Calculated properties

According to r2SCAN ΔSCF on r2SCAN+rVV10 geometries, a surface Ru atom (bonded to H and 9 Ru, and to C of the adsorbate; 1.2 Å below the adsorbate-free surface's top heavy atom) beside intact adsorbed Pt(MeCp)Me3 on Ru(0001), with a quarter layer of O in hcp hollows (2×2) (coverage 0.99 per nm²) (remark: its lab check passed, but had no case like this; partly dissociated, with a bond stretched by over 18%) has a Ru 3d5/2 BE (vs. EF, one-point calibration to experiment) of 279.64 eV, a ΔEB(Ru 3d5/2) relative to the substrate line of -0.36 eV, an initial-state contribution to the Ru 3d5/2 core-level shift relative to the substrate peak of -0.34 eV and a final-state component of the Ru 3d5/2 CLS (referenced to the substrate line) of -0.02 eV.